Ba$_{2}$LaIrO$_{6}$ (C2/m), +1% isotropic strain within the (001) plane by HSE06 → maximum atom-resolved spin moment 1.297 Bohr magnetons
Ba$_{2}$CaRuSe$_{6}$ (I4/m), +1.2% isotropic strain within the (001) plane by HSE06 → maximum atom-resolved spin moment 0.007 Bohr magnetons